At the LDA level, the neutral point defect V_Fe in K2FeGeTe4 [I-42m, tetragonal] (32-atom cell, from the pure elements) (remark: doubtful: it includes the strain energy of another functional's geometry) shows a formation energy of 0.30 eV. According to LAK, the neutral point defect V_Ta in TaNb2SiC4 [P3m1, trigonal] (32-atom cell, from the pure elements) (remark: doubtful: it includes the strain energy of another functional's geometry) has a formation energy of 3.38 eV. According to GGA-PBEsol, the neutral point defect V_Y in intermetallic YNi4In [F-43m, cubic] (24-atom cell, from the pure elements) has a formation energy of 3.09 eV. According to MACE-MPA-0 (machine-learned potential), the neutral point defect V_Zn in magnesium zinc oxide (Mg2ZnO3) [P-3m1, trigonal] (24-atom cell, from the pure elements) has a formation energy of 4.05 eV. At the MS-B86bl level, the neutral point defect Al_P (next to 4 In) in ordered In1.5Al0.5NP [P3m1, trigonal] (32-atom cell, from the pure elements) (remark: doubtful: it includes the strain energy of another functional's geometry) shows a formation energy of 1.82 eV. At the rMS-RPBEl level, the neutral point defect Sb_Rh (5-fold site) in barium rhodium palladium antimonide (Ba2Rh3PdSb4) [P-4m2, tetragonal] (30-atom cell, from the pure elements) (remark: doubtful: it includes the strain energy of another functional's geometry) shows a formation energy of 0.93 eV. According to SevenNet-0 (machine-learned potential), a neutral Al-on-Pt antisite (site 1 of 2) in Pt3Cu2Al10 [I4/mmm] (30-atom cell, from the pure elements) has a formation energy of 3.10 eV. According to LDA, the neutral point defect V_Cu in CuIrGeS4 [Imma, orthorhombic] (28-atom cell, from the pure elements) (remark: doubtful: it includes the strain energy of another functional's geometry) has a formation energy of 1.03 eV. At the r²SCAN level, a neutral Mg interstitial in Mg3Y3PtCuZn [P3] (27-atom cell, from the pure elements) shows a formation energy of 2.17 eV. According to GGA-PBEsol, a neutral C interstitial in Nb2WMo [P4/mmm] (32-atom cell, from the pure elements) has a formation energy of 0.31 eV. At the GGA-PBEsol level, the neutral point defect V_In (site 5 of 7) in In7N2PAs4 [Imm2, orthorhombic] (28-atom cell, from the pure elements) shows a formation energy of 3.22 eV. At the GGA-PBEsol level, the neutral point defect V_Y in intermetallic Y2RuNi [Fm-3m, cubic] (32-atom cell, from the pure elements) shows a formation energy of 3.92 eV. According to SevenNet-0 (machine-learned potential), the neutral point defect V_P (site 3 of 7) in indium gallium aluminum phosphide (In3GaAl3P7) [Cm, monoclinic] (42-atom cell, from the pure elements) has a formation energy of 3.08 eV. At the r²SCAN+rVV10 level, the neutral point defect Ca_Ba in ordered Ba0.25Sr0.5Ca0.25Se [P2/m, monoclinic] (32-atom cell, from the pure elements) (remark: doubtful: it includes the strain energy of another functional's geometry) shows a formation energy of 0.16 eV. According to HSE, the neutral point defect V_Hg in Hg3S2F2 [I213, cubic] (28-atom cell, from the pure elements) (remark: doubtful: the cell, or its vacuum, may be too small for this result) has a formation energy of 1.79 eV. At the MACE-MPA-0 (machine-learned potential) level, the neutral point defect Pt_Nb (8-fold site) in niobium platinum oxide (Nb5Pt3O) [P63/mcm, hexagonal] (36-atom cell, from the pure elements) shows a formation energy of 0.17 eV. At the HSE level, the neutral point defect Sn_Nb (site 5 of 6) in intermetallic Nb14PtSn [Cmmm, orthorhombic] (32-atom cell, from the pure elements) (remark: doubtful: it includes the strain energy of another functional's geometry) shows a formation energy of -0.43 eV. At the GGA-PBEsol level, the neutral point defect Au_Ag (site 1 of 2) in intermetallic PdAuAg6 [P-6m2, hexagonal] (24-atom cell, from the pure elements) shows a formation energy of -0.12 eV. At the MS1 level, the neutral point defect V_Sr (site 1 of 4) in strontium titanium oxide (Sr4Ti4O11) [Pmm2, orthorhombic] (38-atom cell, from the pure elements) (remark: doubtful: it includes the strain energy of another functional's geometry) shows a formation energy of 2.76 eV. According to PET-OMat-S+D3(BJ) (machine-learned potential), the neutral point defect V_In (next to 4 P) in ordered In0.625Ga0.375P0.75Sb0.25 [Fmm2, orthorhombic] (32-atom cell, from the pure elements) has a formation energy of 3.67 eV. According to r²SCAN, a neutral Mo vacancy (next to 2 Mo and 6 V) in V3Mo5 [Im-3m] (32-atom cell, Mo-rich) has a formation energy of 3.88 eV. At the GGA-PBEsol level, the neutral point defect V_N (site 5 of 5) in Hf3Zr3CN5 [P3m1, trigonal] (36-atom cell, from the pure elements) shows a formation energy of 3.20 eV. According to r²SCAN-L, neutral antisite vanadium on the Pd sublattice in titanium vanadium palladium silicide (Ti3VPdSi3) [Pm, monoclinic] (32-atom cell, from the pure elements) (remark: doubtful: it includes the strain energy of another functional's geometry) has a formation energy of 0.03 eV. According to GGA-PBEsol, a neutral H interstitial in YPtZnAl2 [I4mm] (25-atom cell, from the pure elements) has a formation energy of 0.07 eV.